- WCl6 adsorbed on OH-terminated amorphous HfO2 (6.7 OH nm⁻²), non-dissociative adsorption, θ = 0.84 nm⁻²: r2SCAN+rVV10 (remark: one small patch, and a learned potential made the glass; at best metastable, as a reacted form is lower in r2SCAN+rVV10; a bond of the surface opens) shortest bond from adsorbate Cl to surface Hf 2.98 Å, shortest bond from adsorbate W to surface O 1.78 Å, min. d(H···Cl), H-bond with surface O-H as the donor 1.97 Å, maximum change in W–Cl bond length upon adsorption 0.243 Å